compound  symmetry  case  theory  remark  result
low quartz (silica)  -  Ag_Si, charge 0, spin 1/2, about C2 symmetry  HSE06  HSE06, which gave the structure, may spread the hole too far  integrated spin density summed over all Ag sites 0.10 electrons; integrated spin density summed over all O sites 0.89 electrons; integrated spin density summed over all Si sites 0.01 electrons
diamond cubic Si  Fd-3m  Ag on Si's site, charge -1, spin 1, about C3v symmetry  PBEsol on HSE06 geometries  the ground state is unsure  integrated spin density summed over all Ag sites 0.28 electrons; integrated spin density summed over all Si sites 1.72 electrons
IGZO  P2/m  Ag_Ga, Ga and Zn ordered in rows, charge +1, spin 1/2, about Cs symmetry  HSE06  -  integrated spin density summed over all Ag sites 0.13 electrons; integrated spin density summed over all Ga sites -0.01 electrons; integrated spin density summed over all In sites 0.00 electrons; integrated spin density summed over all O sites 0.85 electrons; integrated spin density summed over all Zn sites 0.03 electrons
wurtzite zinc oxide  -  Ag_Zn, charge 0, spin 1/2, about C3v symmetry  DD-PBE0 on HSE06 geometries  -  integrated spin density summed over all Ag sites 0.45 electrons; integrated spin density summed over all O sites 0.54 electrons; integrated spin density summed over all Zn sites 0.01 electrons